DFT results

compound	space group	method	net spin moment [μB per atom]
Ba5SrAg2	Immm	DFT (r2SCAN)	0.0
rhombohedral Sc2MnAl3 intermetallic	R-3m	DFT (r2SCAN)	0.0
monoclinic gadolinium yttrium ruthenium silicide GdYRu2Si4	Pm	DFT (r2SCAN)	0.9
triclinic silver palladium gallium fluoride Ag2PdGaF6	P-1	DFT (r2SCAN)	0.0
CoPd12Zn3	P4/mmm	DFT (r2SCAN)	0.2
cubic YScCoRu intermetallic	F-43m	DFT (r2SCAN)	0.0
monoclinic Cu3(PO4)2·H2O	C2/c	DFT (r2SCAN)	0.0
monoclinic Sc8IrSn2 intermetallic	C2/m	DFT (r2SCAN)	0.0
monoclinic strontium cerium sulfide SrCe4S8	C2/m	r2SCAN+rVV10	0.0
triclinic YZrMn17 intermetallic	P1	DFT (r2SCAN)	0.0
RbNaPuCl6	P-31c	r2SCAN+U	0.4
tetragonal strontium manganese platinum antimonide Sr2MnPt4Sb3	P-4m2	DFT (r2SCAN)	0.0